Simulation summary

At the rev-vdW-DF2 level, the band of the skeletal bend at CH bonded to two C (mixed with the C-C stretch of CH bonded to two C; C-N stretch of NH bonded to C and Hf; the highest in wavenumber of 3 such; one mode per cell) at the reacting site after the step OH* + aniline → NHPh* + H2O on hydroxylated monoclinic HfO2(-111), with 2.3 terminal OH and 2.3 bridging OH per nm² (1.3 nm² cell) (remark: such values missed their lab check in r2SCAN+rVV10; the product may have lower forms) shows a harmonic wavenumber of 828 cm-1.

According to HSE, bromine replacing oxygen in ferroelectric LiNbO₃ (remark: a lower state may be missing; a charge may not be stable; the host's gap is unsure; this method missed its lab check) has a transition level above valence band (+1/0) of 4.54 eV, a transition level below conduction band (+1/0) of 0.59 eV, a transition level above valence band (0/-1) of 4.73 eV and a transition level below conduction band (0/-1) of 0.40 eV.

At the r2SCAN+rVV10 level, an N atom (in C10H26MoN3O; bonded to C and Mo) of the adsorbed product of the step O-Mo(NtBu)2(NMe2)* + H2O → O-Mo(NtBu)(NHtBu)(NMe2)(OH)* (earlier: Mo(NtBu)2(NMe2)2 binds at O-H and loses NMe2 as HNMe2) on hydroxylated α-cristobalite SiO₂(101) (single silanols, 4.9 OH/nm²) (adsorbed at an areal density of 0.61/nm²) (remark: the product may have lower forms) shows a bond length N-C of 1.44 Å, a bond length N-Mo of 1.73 Å and a height above the adsorbate-free surface's top heavy atom of 2.3 Å.

At the optB88-vdW//rev-vdW-DF2 level, the reaction Rh(CH2CHCHCH2)(Cp)* → Rh(cyclo[CCHCHCHCH])(CH2CHCHCH2)* + H* on Rh(111) precovered with 1.9 (Cp) per nm² (slab area 1.57 × 10⁻¹⁴ cm² per cell) (remark: the same calculation in rev-vdW-DF2 missed its lab check on clean surfaces' barriers) shows an energy of the transition state relative to the gas-phase reactant of -1.05 eV and an energy of the transition state less that on the clean surface, both relative to the gas of 1.17 eV.

At the optB88-vdW//rev-vdW-DF2 level, the reaction Co(iPr-dad)2(g) + 2 SiH4(g) → CoSi2(s) + 6 C2H4(g) + 4 HCN(g) + 6 H2(g) (iPr-dad: 1,4-diisopropyl-1,4-diazabutadiene) (remark: this method missed its lab check, putting depositions too far uphill) shows an electronic reaction energy of 9.18 eV, a reaction free energy with each gas at 1 bar (200 °C) of -1.44 eV, a reaction free energy with each gas at 1 bar (300 °C) of -3.36 eV and a reaction free energy with each gas at 1 bar (400 °C) of -5.29 eV.

At the r2SCAN+rVV10 level, a shorted VN/BaTiO₃/VN ferroelectric capacitor (tetragonal P4mm film, all layers (001)-oriented) (16 cation planes thick, ending in TiO2 below and BaO above, rock-salt VN strained to fit the film, abrupt single-domain model, polarized away from the top interface, planes counted from the interface that the polarization points away from) (remark: not checked against measurements) shows a density of states at the Fermi level in cation plane 13 of 0.0045 per eV per cation, a density of states at the Fermi level in cation plane 14 of 0.39 per eV per cation, a density of states at the Fermi level in cation plane 15 of 0.0068 per eV per cation and a density of states at the Fermi level in cation plane 16 of 0.26 per eV per cation.

At the BEEF-vdW on rev-vdW-DF2 geometries level, an ordered monolayer of C6H6O (R-OH → RO* + H*, R = phenyl, H* on a surface anion) on bare tetragonal SrTiO3(001), SrO-ended (2.2 molecules per nm², 2 per cell) (remark: not checked against measurements) shows a reaction energy per molecule (from the uncoated surface and the gas, negative if favourable) of -1.86 eV.

At the harmonic transition-state theory on rev-vdW-DF2 level, the reaction Mo((CH3)3CN)2(N(CH3)2)2* → Mo((CH3)3CN)2(CH3NCH2)(N(CH3)2)* + H* on Mo(321) precovered with 16.2 B per nm² (1.67 nm² cell) (remark: this method missed its lab check on clean surfaces' barriers; an adsorbed state may be short-lived; the barrier may be far too high, as the path may not begin at the reactant's lowest pose; only an estimate, as no saddle converged; may be too fast, as any rise to the separated fragments isn't counted) shows a log10 of the forward rate constant in s⁻¹ (200 °C) of -1.4, a log10 of the forward rate constant in s⁻¹ (300 °C) of 1.2 and a log10 of the forward rate constant in s⁻¹ (400 °C) of 3.0.